According to PBEsol ΔSCF on r²SCAN+rVV10 geometries, a C atom (bonded to 3 H and Al; one of 2 alike) of intact adsorbed AlMe2(OiPr) on Si(100)-(2×1), with one F on each dimer atom (coverage 0.85 per nm²) (remark: not checked against measurements; at best metastable, as a reacted form is lower) has a C 1s BE shift from the gas-phase DMAI value for C with bonds to 3 H and Al of 0.02 eV.
At the RPBE on rescaled rev-vdW-DF2 geometries level, inward diffusion of F at the Si-terminated ZrSi2(021) surface (axes c < a < b, the most weakly bound atom of an adsorbed layer of 4.9 F atoms/nm² (3 per cell), with the others left on the surface, from its most stable site on the surface to that up to 2.58 Å deep) (remark: not checked against measurements; the saddle leads to a state with another adatom moved) shows a ZPE-uncorrected overall barrier of 3.76 eV.
According to RPBE on rescaled r²SCAN geometries, an unsupported nanowire of diameter 1.36 nm with its axis along [110], made of cubic AlSc [Pm-3m, no. 221] (36 atoms per unit cell, composition Al18Sc18) (remark: this method missed its lab check on elements' work functions) has a workfunction ϕ of 3.43 eV.
According to LAK on r²SCAN geometries, an O atom (bonded to 2 Ga and 1 Zn at 1.85 to 1.92 Å) in amorphous oxide of Ga and Zn in the atomic ratio 2:1 (melt-quench model no. 8, without defects) (remark: such values missed their lab check; a learned potential made the glass) has an electric quadrupole coupling constant C_Q of the O-17 nucleus of 4.70 MHz.